- OsAl (Pm-3m), N migration by the interstitial mechanism: RPBE on rescaled r²SCAN geometries (remark: not checked against measurements) migration energy for three-dimensional diffusion excluding zero-point energy 1.52 eV, 3D diffusion barrier with r2SCAN zero-point correction 1.49 eV
- the reaction SiI3OC(CH3)(CHC(CH3)(O))* → SiI2OC(CH3)(CHC(CH3)(O))* + I* on Si-terminated IrSi(011) (axes b < a < c): harmonic transition-state theory on optB88-vdW//rev-vdW-DF2 (remark: the same calculation in rev-vdW-DF2 missed its lab check on barriers; a lower, chelated state may have been missed; the barrier may be too low, as DFT didn't follow the whole path) decadic logarithm of the forward rate coefficient in s⁻¹ at 200 °C 10.2, decadic logarithm of the forward rate coefficient in s⁻¹ at 300 °C 10.7, decadic logarithm of the forward rate coefficient in s⁻¹ at 400 °C 11.0
- C2F4 adsorbed on the hydroxylated (0001) surface of α-Al2O3, with 15.3 bridging OH groups per nm², associative (non-dissociative) adsorption at 0.73 nm⁻²: HSE06-D3//r²SCAN+rVV10 (remark: not checked against measurements) E_slab+ads − E_slab − E_ads,free -0.41 eV
- *CH3C(C)CH2 → *CH3C(C)CH + *H over Ru(10-11): harmonic transition-state theory on r²SCAN+rVV10//rev-vdW-DF2 (remark: the same calculation in rev-vdW-DF2 missed its lab check on barriers) decadic logarithm of the forward rate coefficient in s⁻¹ at 200 °C 11.1, decadic logarithm of the forward rate coefficient in s⁻¹ at 300 °C 11.5, decadic logarithm of the forward rate coefficient in s⁻¹ at 400 °C 11.8, log10 of the reverse rate constant in s⁻¹ at 300 °C, per site at unit coverages 5.4
- elementary step (CH3)3CN* + * → CH3C(CH2)(CH3)N* + H* on TaSi2(10-12) with Si termination: harmonic transition-state theory on rev-vdW-DF2 (remark: this method missed its lab check on barriers; the surface itself rearranges) decadic logarithm of the forward rate coefficient in s⁻¹ at 200 °C -2.8, decadic logarithm of the forward rate coefficient in s⁻¹ at 300 °C -0.2, decadic logarithm of the forward rate coefficient in s⁻¹ at 400 °C 1.7, log10 of the reverse rate constant in s⁻¹ at 300 °C, per site at unit coverages -3.2
- amorphous InGaZnO4 (cooled at 270 K/ps), O atom (bonded to 2 In and 1 Zn; 2.88 Å from the defect) at an O vacancy (charge 0; the missing O was bonded to 2 In and 1 Ga; nearest metals In at 1.7 Å, In at 1.8 Å, Ga at 2.4 Å, Ga at 3.5 Å and In at 3.7 Å): r²SCAN (remark: such values missed their lab check; a learned potential made the glass; includes a lasting rearrangement of the glass) ¹⁷O quadrupolar coupling constant C_Q -5.65 MHz, asymmetry parameter of the nuclear quadrupole interaction 0.68
- bare NiSi (010) substrate (Pnma axes, b < a, c), surface Ni atom (bonded to 4 Si, and to Cl of the adsorbate; 0.1 Å above the adsorbate-free surface's top heavy atom) beside reacted AlMeCl2 (split into AlCl2 (on Ni and Si) and CH3 (on Si)), surface coverage 0.89 nm⁻²: r²SCAN on r²SCAN+rVV10 geometries (remark: the thin slab distorts; the surface is metastable, as it has a lower form; other products may be lower) Q_Bader of Ni (ground state) -0.35 e, final-state Bader charge of Ni, including the core-hole charge 0.01 e
- In-Ga-Zn oxide (amorphous, 2:1:3 metal atomic ratio), O atom (bonded to 3 In and 1 Zn; 2.76 Å from the defect) at an O vacancy holding one H (charge +1; as H on metal; the missing O was bonded to 2 In and 1 Zn; nearest metals Zn at 1.8 Å, In at 2.0 Å, In at 2.3 Å, In at 3.3 Å and Zn at 3.5 Å): HSE06 on r²SCAN geometries (remark: such values missed their lab check; a learned potential made the glass; the sign means little, as η is near 1) ¹⁷O quadrupolar coupling constant C_Q -0.90 MHz
- otherwise H-saturated Si(110), reaction SiHCl(g) → SiHCl* (addition to dangling bonds; the Si atom bridges the two sites) at two bonded surface atoms (bare Si and bare Si), in-plane supercell area 1.25 nm²: RPBE//r²SCAN+rVV10 (remark: not checked against measurements) energy of reaction, from isolated reactants to product -2.21 eV
- N-substituted t-phase HfO2 (space group P42/nmc), 6.25% of anion sites N, 3.12% of O sites vacant for charge compensation, Hf32O58N4 cell at its equilibrium lattice parameters: LDA (remark: not checked against measurements; the tetragonal cell is distorted, and is tetragonal only on average) mean optical dielectric constant 5.37
- gas-phase reaction GaMe2(NiPr2) → GaHMe2 + iPrN=CMe2: transition-state theory on ωB97M-V//PBE0-D3(BJ) (remark: not checked against measurements) log10 of the HPL rate constant k∞ in s⁻¹ at 200 °C -2.5, log10 of the HPL rate constant k∞ in s⁻¹ at 300 °C 0.2, log10 of the HPL rate constant k∞ in s⁻¹ at 400 °C 2.2
- IrSiZr (Pnma, No. 62), structure optimized with r2SCAN, axes chosen so that c > a > b: HSE06 + Boltzmann transport with a constant mean free path (remark: the same calculation in r2SCAN missed its lab check; the mean Hall coefficient's sign depends on the scattering that is assumed) low-field ordinary Hall constant at 295 K for a field applied along the a direction (positive if hole-like) -0.771 ×10⁻¹⁰ m³/C, ordinary RH at 295 K (H ∥ b, low-field limit, negative if electron-like) 1.64 ×10⁻¹⁰ m³/C, low-field ordinary Hall coefficient RH at 295 K for B ∥ c -1.64 ×10⁻¹⁰ m³/C, direction-averaged ordinary low-field Hall coefficient RH at 295 K (negative for electrons) -0.257 ×10⁻¹⁰ m³/C
- surface reaction Mo(NH3)Br2(ads) → Mo(HBr)(NH2)Br(ads) on Mo/N-terminated β-Mo2N(001): harmonic transition-state theory on r²SCAN+rVV10//rev-vdW-DF2 (remark: the same calculation in rev-vdW-DF2 missed its lab check on barriers) decadic logarithm of the forward rate coefficient in s⁻¹ at 200 °C -6.3, decadic logarithm of the forward rate coefficient in s⁻¹ at 300 °C -3.0, decadic logarithm of the forward rate coefficient in s⁻¹ at 400 °C -0.6, log10 of the reverse rate constant in s⁻¹ at 300 °C 9.7
- gaseous W(OMe)3, name: trimethoxotungsten: r²SCAN-D4//ωB97X-D3(BJ) ΔEel(doublet → quartet) 0.09 eV
- CoSi2, (375) slab, fluorite structure, unreconstructed, vicinal to (111), terraces terminated by a complete Si-Co-Si trilayer, most stable edge termination in PBEsol at mid-range chemical potentials, lowest-coordinated atom 5-fold Si, Si excess of 1 per period relative to bulk plus terraces: GGA-PBEsol (remark: not checked against measurements) surface energy σ (chemical potentials midway between the pure elements' limits) 2.0 J/m²
- H3PO4-mediated V–O bond scission in the V2O5 model cluster VO(OH)2-OVO(OH)2 in water, explicit solvation by 3 further H2O, 1 mol dm⁻³ etchant, mechanism in which the metal first coordinates the new ligand: PBE0-D3(BJ)/SMD//B3LYP-D4 (remark: this method missed its lab check; includes the metal's uptake of water; the metal may hold too few waters; forms with a further bridge, which can be much lower, were left out) complexation free energy at 25 °C (reactant complex minus separated reactants) 16.8 kJ mol⁻¹, Gibbs free energy change at 25 °C from the separated reactants to transition state 1 (V-O bond-forming step) 41.0 kJ mol⁻¹, G(first intermediate) − G(separated reactants) at 25 °C (intermediate with the bond intact and a new non-water group on the metal) -11.1 kJ mol⁻¹, second-intermediate free energy referenced to the free reactants (bond not yet broken, entering group other than water bonded to the metal, 25 °C) 36.3 kJ mol⁻¹, ΔG(TS3, V–O cleavage) vs. separated reactants at 25 °C 46.3 kJ mol⁻¹, ΔGPC relative to isolated reactants (T = 25 °C) 17.7 kJ mol⁻¹
- gas-phase reaction SiHCl3 + HF → SiFCl3 + H2: transition-state theory on PBE0-D3(BJ) (remark: not checked against measurements; the barrier from the reactants' complex may be much higher) log10(k_obs/s⁻¹) under pseudo-first-order conditions, 100 Pa co-reactant, 200 °C -11.8, log10(k_obs/s⁻¹) under pseudo-first-order conditions, 100 Pa co-reactant, 300 °C -9.2, log10(k_obs/s⁻¹) under pseudo-first-order conditions, 100 Pa co-reactant, 400 °C -7.3
- baddeleyite-type HfO2, substitutional niobium on the hafnium site, charge -1, spin 1, about C1 symmetry, nucleus: Nb with 7 O at 2.11 to 2.28 Å, part of the defect and with the most spin: r²SCAN on HSE06 geometries (remark: transition-metal guests' couplings missed their lab check; the orbital term is left out, and may be large; in a test radical the isotropic part was over 25% off the all-electron value) anisotropic hyperfine constant b of ⁹³Nb (A∥ = a + 2b) 23.2 MHz
- α-cristobalite SiO2(101) surface with 4.9 single silanol groups per nm², C atom (in C6H15HfN2; bonded to 2 H, N and C) of the adsorbed product of the step O-Hf(NEtMe)3* → O-Hf(NEtMe)(NMeCHMe)* + HNEtMe (earlier: Hf(NEtMe)4 binds at O-H and loses NEtMe as HNEtMe), surface coverage 0.61 nm⁻²: r²SCAN on r²SCAN+rVV10 geometries (remark: the product may have lower forms) Q_Bader of C (ground state) 0.35 e, final-state Bader charge of C, including the core-hole charge -0.75 e, increase in the adsorbate's Bader electron population with the core hole (an overestimate of the charge transfer) 0.10
- (3 NH2 + 1 NH3) per 4 top Al atoms on AlN(0001), reaction NH2* + AcOH → OAc* + NH3 (AcOH = acetic acid), 1.00 nm² periodic slab, gas held at 10 Pa: transition-state theory on r²SCAN+rVV10 (remark: this method missed its lab check on sticking probabilities; a lower path may exist; the polar slab has an unscreened field; with estimated vibrations) log10 of the net rate per site in s⁻¹ at 150 °C, ignoring competing reactions -26.3, log10 of the net rate per site in s⁻¹ at 250 °C, ignoring competing reactions -21.3, log10 of the net rate per site in s⁻¹ at 350 °C, ignoring competing reactions -17.9, log10 of the net rate per site in s⁻¹ at 450 °C, ignoring competing reactions -15.4
- hexagonal BN, substitutional nickel on the boron site: HSE (remark: this method missed its lab check on levels) zero-phonon line energy E_ZPL for capture of an electron by the defect with charge 0 3.03 eV, Franck–Condon relaxation energy on electron trapping by the 0 charge state 0.41 eV, average vibrational quantum for electron capture by a centre of charge 0 128 meV, classical barrier height Eb for radiationless electron capture at defect charge 0 4.17 eV, emission peak energy for radiative electron capture in charge state 0 2.62 eV, photoluminescence linewidth at 300 K for recombination of a conduction-band electron with the defect in charge state 0 0.54 eV
- gas-phase abstraction Ti(N(CH3)2)4 + CH3 → Ti(CH3NCH2)(N(CH3)2)3 + CH4: PW6B95-D3(BJ)//ωB97X-D3(BJ) (remark: the same calculation in ωB97M-V missed its lab check on transition metals' reaction enthalpies) reaction enthalpy ΔHr (298 K) -82.2 kJ mol⁻¹
- H-free a-SiO_xC_y with 9 at.% C (cell composition Si42C10O64), one H2 molecule: r²SCAN+rVV10 (remark: not checked against measurements; the glass is a bond-switching model) activation energy for permeation, from the gas phase to the top of the easiest path through the glass (median of 5 cells) 0.13 eV, ZPE-corrected Ea for permeation (energy maximum on the lowest-barrier route through the amorphous solid, relative to the free gaseous permeant, median of 5 cells) 0.25 eV, overall diffusion barrier along the optimal minimum-energy path (MEP) through the glass, referenced to the lowest-energy site (5-cell median) 0.26 eV, zero-point-corrected migration barrier (maximum along the most favorable pathway through the glass, referenced to the deepest site, median of 5 simulation cells) 0.33 eV
- surface reaction CH3C(CH3)NCCHN_ads → CH3C(CH2)NCCHN_ads + H_ads on CoAl(110), Al/Co termination: r²SCAN+rVV10//rev-vdW-DF2 (remark: not checked against measurements; the energy of spin polarization is rev-vdW-DF2's; the slab's lower magnetic state isn't used) ΔrE for separately adsorbed species -0.38 eV
- AsGa, substitutional rhenium on the gallium site, charge state 0, defect concentration 1×10²⁰ cm⁻³, T = 300 K, within the RTA: r²SCAN + T-matrix and Boltzmann transport (remark: this method missed its lab check) frequency below which phonons contribute 50% of κL 1.6 THz, mean free path below which phonons carry 50% of the heat 140 nm
- loss of Br⁻ from WO2Br on gas-phase electron attachment to leave neutral WO2: r²SCAN-D4//ωB97X-D3(BJ) (remark: not checked against measurements) thermochemical threshold Eth(0 K) 1.03 eV
- manganese at the Σ13 (320)[001] symmetric tilt boundary of face-centered cubic Cu, solute coverage of one atom per 0.69 nm²: GGA-PBEsol (remark: the same calculation in r2SCAN missed its lab check) solute segregation energy to the lowest-energy site from a substitutional site in bulk Cu (negative if bound) -0.28 eV
- In-Ga-Zn oxide (amorphous, 3:1:1 metal atomic ratio), In atom (with a share of the trapped electrons; neighbours O at 2.15, 2.18, 2.21, 2.22 and 2.25 Å; nearest metal In at 2.89 Å; 2.55 Å from the defect) at interstitial H (charge -1; as a hydroxyl; nearest metals Zn at 2.3 Å, Zn at 2.5 Å, In at 2.5 Å, In at 2.8 Å and Ga at 3.0 Å): r²SCAN (remark: not checked against measurements; a learned potential made the glass; metals trap two of the electrons, and in HSE06 such forms are almost never as stable as charge +1; includes a lasting rearrangement of the glass; without the cell's charged background, about 0.2 eV higher per unit of positive charge; with the core hole its sign may differ) In 1s binding energy shift without final-state effects, relative to the In average in the defect-free film 0.47 eV, In 1s BE shift (initial state only, same atom, defective minus pristine) 0.45 eV
- 4H-CSi, substitutional boron on the silicon site paired with substitutional boron on the silicon site, 4H polytype, charge 0, on the Si site with 4 C at 1.89 to 1.90 Å, atom: C with 1 B at 1.60 Å and 2 Si at 1.90 to 1.91 Å, 1.6 Å from the defect: r²SCAN QTAIM atomic charge of C in the ground state -1.91 e
- Ti(N(CH3)2)4 adsorbed on Si-terminated C54-TiSi2(111) precovered with 8.8 Cl per nm², slab cell with a surface area of 1.82 nm²: rev-vdW-DF2 (remark: the surface itself rearranges; an adsorbed state may be short-lived; only a state on top of the layer, and a chemisorbed one may have been missed; may include a further rebuilding of the surface) longest Ti–N bond in the adsorbed species 1.97 Å, C-N bond length of the adsorbed species 1.45 Å
- gas-phase reaction SnH3(OEt) → SnH3 + OEt: r²SCAN-D4//PBE0-D3(BJ) (remark: not checked against measurements) BDE_298 296.6 kJ mol⁻¹
- cubic O3Y2, missing oxygen atom, total magnetic moment 0 μB for q = 0 and 1 μB for q = -1: DD-r²SCAN (remark: such values missed their lab check) Franck–Condon shift dFC in charge state 0, from the geometry of charge state -1 0.84 eV, Huang–Rhys factor in charge state 0, starting from the geometry of charge state -1 20, effective mode energy in charge state 0, one-dimensional 0/-1 configuration coordinate 35 meV, Franck–Condon shift dFC in charge state -1, from the geometry of charge state 0 0.78 eV, Huang–Rhys factor in charge state -1, starting from the geometry of charge state 0 18, effective mode energy in charge state -1, one-dimensional 0/-1 configuration coordinate 33 meV